DFT results

With r2SCAN ΔSCF on r2SCAN+rVV10 geometries, we obtain for a surface W atom (bonded to 10 W, and to F of the adsorbate; level with the adsorbate-free surface's top heavy atom; one of 4 alike) beside intact adsorbed MoF6 on bare W(110) slab (adsorbate coverage of 0.88 per nm²) (remark: its lab check passed, but had no case like this; partly dissociated, with a bond stretched by over 18%; at best metastable, as a reacted form is lower) a W 4f7/2 core-level binding energy (CLBE, Fermi-level reference, aligned to one measured peak) of 31.44 eV, a ΔEB(W 4f7/2) relative to the substrate line of 0.05 eV, a W 4f7/2 BE shift from the substrate line (initial-state part only) of 0.21 eV and a final-state term of ΔEB(W 4f7/2) relative to the substrate peak of -0.16 eV.